CsIn$_{3}$ (F222), neutral missing cesium atom (VCs) (16-fold site), 24-atom cell
functional: PBEsol
near-Fermi-level density of states (DOS, window half-width ≈ 0.4 eV): 0.255 states/eV per atom

In4GaAlSb6 (C2), Cd substituting for In (site 2 of 4), 1 in 12
functional: r2SCAN+rVV10+SOC
near-Fermi-level density of states (DOS, window half-width ≈ 0.4 eV): 0.367 states/eV per atom

Hg$_{2}$Zn$_{2}$S$_{3}$Se (Cm), selenium-site iodine (ISe), 1 in 4
functional: BLYP
remark: doubtful: it includes the strain energy of another functional's geometry
substitution energy E$_{sub}$: 0.9 eV

GaAl$_{2}$As$_{3}$ (P3m1), arsenic-site sulfur (SAs) (next to 1 Al and 3 Ga), 1 in 12
functional: r2SCAN
cell parameter a: 4.022 Å
c-axis length: 9.750 Å
⟨d⟩ from the doped site to its 4 NNs: 2.467 Å
change in cell volume per atom: -0.357 %